1. monoclinic Au3BiInSb(010) surface (space group P2_1/m), film thickness 6.1 Å: PBEsol (remark: doubtful) near-Fermi-level density of states (DOS, window half-width ≈ 0.2 eV) 0.368 states/eV per atom
2. hexagonal B4CaNb(11-20) surface (space group P6/mmm), film thickness 4.6 Å: r2SCAN (remark: doubtful) near-Fermi-level density of states (DOS, window half-width ≈ 0.2 eV) 0.254 states/eV per atom